DFT-r2SCAN gives Sr3YRhO6 in R-3c a cv at 298 K of 0.413 J/g·K.
DFT-r2SCAN predicts that monoclinic FeRh₂Se₄ in C2/m, #12 has a r.m.s. amplitude of vibration of selenium parallel to the a axis at 298 K of 0.089 Å, an rms displacement of Se along the b axis at 298 K of 0.080 Å and a u_rms of Se along c at 298 K of 0.079 Å.